{"formula": "Al1 Au1", "sg": "P2₁/m", "case": "V_AuV_Al, β = 92°", "xc": "r2SCAN meta-GGA", "remark": "not checked against measurements; a lower path may exist", "migration volume Vm across (100) [Å3]": -1.2, "Vineyard attempt frequency across (100) [THz]": 100, "absolute value of the unstable-mode frequency at the transition state across (100) [THz]": 0.9}